SiOCH model surface of methylated a-SiO₂ (2.8 Si-CH₃/nm², 1.4 OH/nm²), RuO4 adsorbed on a full inhibitor layer of butanoic acid (bound by nPrCOOH + OH* → C4H7O2* + H2O; 0.7 per nm²), 1.45 nm² cell by transition-state theory on ωB97M-V//r2SCAN+rVV10 (remark: not checked against measurements; one patch of a glass that a learned potential made; the slab may have a lower form; with estimated vibrations) → Arrhenius E_a for molecular desorption at 250 °C 0.31 eV, log10 k_des (k_des in s⁻¹) for desorption of the intact molecule at 150 °C 11.6, log10 k_des (k_des in s⁻¹) for desorption of the intact molecule at 250 °C 12.4, log10 k_des (k_des in s⁻¹) for desorption of the intact molecule at 350 °C 12.8
TiN(100) (clean surface), tetrakis(dimethylamido)zirconium adsorbed on a full inhibitor layer of aniline (bound by aniline → C6H6N* + ½ H2; 4.5 per nm²), less one molecule per cell,, 1.78 nm² cell by transition-state theory on optB88-vdW//r2SCAN+rVV10 (remark: not checked against measurements; with estimated vibrations) → Arrhenius E_a for molecular desorption at 250 °C 0.88 eV, log10 k_des (k_des in s⁻¹) for desorption of the intact molecule at 150 °C 8.5, log10 k_des (k_des in s⁻¹) for desorption of the intact molecule at 250 °C 10.5, log10 k_des (k_des in s⁻¹) for desorption of the intact molecule at 350 °C 11.9
bare (110) face of tungsten, Mo(CO)6 adsorbed on a full inhibitor layer of butylphosphonic acid (bound by BuPO3H2 → PC4H10O3* + ½ H2; 5.4 per nm²), 1.48 nm² cell by transition-state theory on r2SCAN+rVV10 (remark: not checked against measurements; with estimated vibrations) → Arrhenius E_a for molecular desorption at 250 °C 0.44 eV, log10 of the desorption prefactor of the molecularly adsorbed species in s⁻¹ at 250 °C 16.4, log10 k_des (k_des in s⁻¹) for desorption of the intact molecule at 150 °C 11.2, log10 k_des (k_des in s⁻¹) for desorption of the intact molecule at 250 °C 12.2, log10 k_des (k_des in s⁻¹) for desorption of the intact molecule at 350 °C 12.8
bare (0001) face of ruthenium, tricarbonyl(2,3-dimethylbutadiene)ruthenium adsorbed on a full inhibitor layer of butanal (bound by butanal → C4H7O* + ½ H2; 3.8 per nm²), less one molecule per cell,, 1.57 nm² cell by transition-state theory on r2SCAN+rVV10 (remark: not checked against measurements; it binds more strongly between the inhibitors; with estimated vibrations) → Arrhenius E_a for molecular desorption at 250 °C 1.18 eV, log10 of the desorption prefactor of the molecularly adsorbed species in s⁻¹ at 250 °C 19.8, log10 k_des (k_des in s⁻¹) for desorption of the intact molecule at 150 °C 5.7, log10 k_des (k_des in s⁻¹) for desorption of the intact molecule at 250 °C 8.4, log10 k_des (k_des in s⁻¹) for desorption of the intact molecule at 350 °C 10.2